crystal	space group	functional	result
CsKBa$_4$As$_2$Br$_4$	Imm2	PBE	average distance between K and its 6 nearest neighbours 3.436 Å
KNaPt4Se3S3	Cm	PBE	average distance between K and its 6 nearest neighbours 3.322 Å; average distance between Na and its 6 nearest neighbours 3.299 Å